HSE06 on r2SCAN geometries run on amorphous InGaZnO4 (cooled at 270 K/ps), In atom (bonded to 6 O; 3.48 Å from the defect) at an O vacancy (charge 0; the missing O was bonded to 2 In and 1 Ga; nearest metals Ga at 1.6 Å, In at 1.7 Å, In at 2.5 Å, In at 3.5 Å and In at 3.5 Å) (remark: such values missed their lab check, which had only other elements; a learned potential made the glass) finished: quadrupole coupling constant C_Q of ¹¹⁵In = -218 MHz
transition-state theory on rev-vdW-DF2//r2SCAN+rVV10 run on amorphous Si₃N₄ surface with 4.3 NH₂ nm⁻² and 4.3 NH nm⁻², MoCl5 adsorbed on a full inhibitor layer of dichlorodimethylsilane (bound by SiMe2Cl2 + H* → SiC2H6Cl* + HCl; 2.6 per nm²), 1.16 nm² periodic slab model (remark: not checked against measurements; its electronic state is in doubt; one patch of a glass that a learned potential made; the slab has a lower form; with estimated vibrations) finished: log10(k_des/s⁻¹) for molecular desorption at 250 °C = 12.5